r2SCAN ΔSCF run on ordered Hf0.5Zr0.5O2 (Pc), C_O–Sr_Hf complex, polar orthorhombic phase, Hf and Zr in alternate (001) planes, charge -2, on the O site with 2 Hf at 2.12 to 2.24 Å and 2 Zr at 2.15 to 2.26 Å, atom: Sr with 7 O at 2.32 to 2.89 Å and 1 C at 2.54 Å, part of the defect (remark: such values missed their lab check, which had only other elements) finished: Sr 3d BE shift referenced to the strontium-on-hafnium defect with charge -2 = 0.24 eV, initial-state term of ΔE_B(Sr 3d) (reference: Sr on the Hf site, defect charge -2) = 0.33 eV, final-state component of the Sr 3d CLS (vs. Sr_Hf with q = -2) = -0.09 eV
r2SCAN ΔSCF run on tetragonal strontium titanium oxide, Mg_Ti–H_i complex, charge -1, atom: Sr with 1 H at 2.43 Å and 12 O at 2.57 to 3.00 Å, 2.4 Å from the defect (remark: such values missed their lab check, which had only other elements) finished: Sr 3d binding energy shift with respect to the pristine bulk = -0.03 eV, initial-state component of the strontium 3d XPS chemical shift, referenced to the defect-free host = 0.01 eV, core-hole screening component of the strontium 3d XPS chemical shift vs. the defect-free crystal = -0.04 eV